Calculated properties

a single gas-phase pair of neutral Kr and Rb atoms (lowest electronic state found, relative to the separate atoms) was studied in scalar-relativistic r2SCAN (remark: not checked against measurements), where its interaction energy at a separation of 0.3 Å equals 8500.1 eV, its interaction energy at a separation of 0.35 Å equals 5751.6 eV, its interaction energy at a separation of 0.4 Å equals 3983.5 eV, its interaction energy at a separation of 0.45 Å equals 2868.7 eV, its interaction energy at a separation of 0.5 Å equals 2144.4 eV and its interaction energy at a separation of 0.6 Å equals 1164.8 eV. the unimolecular decomposition of SiHClI(g) to SiHI(g) and Cl(g) was studied in r2SCAN-D4//ωB97X-D3(BJ) (remark: not checked against measurements), where its bond strength (BDE, 0 K) equals 3.62 eV.